{"compound": "a 3-layer stack of GaS in AbbA BaaB AbbA stacking", "system": "sites lettered from the bottom, anions in capitals", "method": "rev-vdW-DF2", "remark": "not checked against measurements", "valence band maximum with respect to the top-surface vacuum level [eV]": -6.008, "conduction band minimum relative to the top vacuum level [eV]": -4.143}
{"compound": "gaseous ReO3Et", "method": "PBE0-D3(BJ)", "R(Re-O), central atom-ligand [angstrom]": 1.692, "R(Re-C), central atom-ligand [angstrom]": 2.073, "intrinsic atomic orbital charge on the central Re [e]": 1.96, "Bader charge of the central Re atom [e]": 2.68}
{"compound": "the reaction NO* → N* + O* on Ru/Si-terminated CsCl-type RuSi(110)", "method": "RPBE//rev-vdW-DF2", "remark": "not checked against measurements", "ΔE_rxn (species adsorbed separately) [eV]": -1.01}
{"compound": "a-In–Ga–Zn–O with cation ratio In:Ga:Zn = 1:3:6", "system": "O atom (bonded to 1 Ga and 2 Zn; to 1 Ga and 3 Zn without the defect; 2.38 Å from the defect) at an O vacancy (charge 0; the missing O was bonded to 2 Ga and 2 Zn; nearest metals Ga at 1.4 Å, Ga at 1.6 Å, Zn at 2.1 Å, Zn at 2.5 Å and Zn at 3.3 Å)", "method": "HSE06 on r²SCAN geometries", "remark": "such values missed their lab check; a learned potential made the glass", "¹⁷O quadrupole coupling C_Q (eQV_zz/h) [MHz]": -2.08}
{"compound": "tBuCOOH adsorbed on amorphous SiO2 with 2.1 OSiMe3 and 2.1 OH per nm²", "system": "molecular adsorption, coverage 0.69 nm⁻²", "method": "r²SCAN+rVV10", "remark": "not checked against measurements; distant slab atoms move, so it may depend on the cell's size; one small patch, and a learned potential made the glass; the surface is metastable, as it has a lower form; at best metastable, as a reacted form is lower in r2SCAN+rVV10", "binding energy to the surface (negative if bound) [eV]": -0.86}
{"compound": "beta-N4Si3", "space_group": "P63/m, No. 176", "system": "(Al_Si + V_N) complex, charge +1, spin 1/2, on the N site with 3 Si at a mean 1.73 Å, about Cs symmetry, nucleus: N with 3 Si at 1.69 to 1.76 Å, 1.69 Å from the atom with the most spin", "method": "hybrid DFT (HSE06)", "remark": "this charge is never the stable one", "¹⁴N HFC principal value Aii (lowest in magnitude) [MHz]": 14.2, "¹⁴N HFC principal value Aii (second largest in magnitude) [MHz]": 14.4, "largest-magnitude principal component of the nitrogen-14 hyperfine interaction [MHz]": 23.8, "core contribution to A_iso(¹⁴N) [MHz]": -2.83}
{"compound": "Mo3Si", "space_group": "Pm-3n, No. 223", "system": "molybdenum atoms randomly occupying silicon lattice sites, 12% of Si sites, equivalent to 3.1 per 100 total lattice sites", "method": "DFT (PBEsol)", "RMS atomic displacement from lattice sites [angstrom]": 0.02, "largest principal strain against the perfect crystal at equal volume (in any cell, uncertain by up to 2 points) [%]": 0.1}
{"compound": "amorphous In-Ga-Zn oxide (In:Ga:Zn = 3:2:1)", "system": "O atom (bonded to 1 In, 1 Ga and 1 Zn; 2.80 Å from the defect) at interstitial H (charge -1; as a hydroxyl; nearest metals Zn at 2.3 Å, Ga at 2.5 Å, In at 2.7 Å, In at 2.7 Å and In at 2.7 Å)", "method": "DFT (r2SCAN)", "remark": "not checked against measurements; a learned potential made the glass; it may ionize in a larger cell; metals trap two of the electrons, and in HSE06 such forms are almost never as stable as charge +1; includes a lasting rearrangement of the glass; without the cell's charged background, about 0.2 eV higher per unit of positive charge; with the core hole its sign may differ", "initial-state chemical shift of the O 1s binding energy from its mean in the defect-free film [eV]": -0.49, "initial-state O 1s core-level binding energy shift relative to the same atom in the defect-free structure [eV]": -0.24}